First-principles data

Formula, Symmetry, Method, Total magnetic moment per atom [μB per atom]
NiMnFe2B4, Pm, PBE, 0.42